| Formula | Space group | Functional | K<sub>0</sub> [GPa] |
|---|---|---|---|
| Al2Te2Se | Imm2 | r²SCAN+rVV10 | 30 |
| Zn2HfO4 | C2/m | r²SCAN+rVV10 | 89 |
| LiZn2GaSe4 | I-42m | DFT (r2SCAN) | 52 |
| Al<sub>4</sub>Hf<sub>4</sub>C<sub>7</sub> | P-3m1, trigonal | DFT (r2SCAN) | 211 |